Formula; Symmetry; Functional; Result
Pu3Al; Pm-3m; r²SCAN; "Fermi-level DOS projected onto Pu 6d orbitals (per eV per Pu atom) 0.31; Fermi-level DOS projected onto Pu 5f orbitals (per eV per Pu atom) 0.42; Fermi-level DOS projected onto Al 3p orbitals (per eV per Al atom) 0.28"
Zr4GeN2; Cmcm, #63; r²SCAN; "Fermi-level DOS projected onto Zr 4d orbitals (per eV per Zr atom) 0.60; Fermi-level DOS projected onto Ge 4s orbitals (per eV per Ge atom) 0.009; Fermi-level DOS projected onto Ge 4p orbitals (per eV per Ge atom) 0.091; Fermi-level DOS projected onto N 2p orbitals (per eV per N atom) 0.080"
CrNi5Ir2; Pbam, #55; r²SCAN; "Fermi-level DOS projected onto Cr 3d orbitals (per eV per Cr atom) 1.01; Fermi-level DOS projected onto Ni 3d orbitals (per eV per Ni atom) 1.03; Fermi-level DOS projected onto Ir 5d orbitals (per eV per Ir atom) 0.93"
LaYCo17; R3m; r²SCAN; "Fermi-level DOS projected onto La 5d orbitals (per eV per La atom) 0.46; Fermi-level DOS projected onto La 4f orbitals (per eV per La atom) 0.086; Fermi-level DOS projected onto Y 4d orbitals (per eV per Y atom) 0.55; Fermi-level DOS projected onto Co 3d orbitals (per eV per Co atom) 0.85"